Computed values

GaN, Mn at the Ga position paired with the H interstitial, charge +1, spin 2, about Cs symmetry, nucleus: Ga with 4 N at 1.94 to 2.02 Å, 4.45 Å from the atom with the most spin by PBEsol on HSE06 geometries (remark: the isotropic part lacks core polarization) → isotropic hyperfine parameter a(⁶⁹Ga) 26.3 MHz, b(⁶⁹Ga) (axial hf term, A∥ = a + 2b) 2.41 MHz
β-Ga2O3, Fe at the Ga position paired with Sn at the Ga position, charge +1, spin 5/2, on the Ga site with 6 O at a mean 2.00 Å and the Ga site with 6 O at a mean 2.00 Å, about C1 symmetry, nucleus: Ga with 4 O at 1.83 to 1.86 Å, 3.26 Å from the atom with the most spin by hybrid DFT (HSE06) (remark: the isotropic part lacks core polarization) → isotropic hyperfine parameter a(⁶⁹Ga) 4.87 MHz, b(⁶⁹Ga) (axial hf term, A∥ = a + 2b) 0.79 MHz